Computed values

When IrH(PF₃)₄ adsorbed on the Al/Ir-terminated IrAl(110) surface is calculated with rev-vdW-DF2, the longest iridium-phosphorus bond length in the adsorbate is 2.25 Å, the longest fluorine-phosphorus bond length in the adsorbate is 1.58 Å and the r(Ir–H) within the adsorbate is 1.65 Å.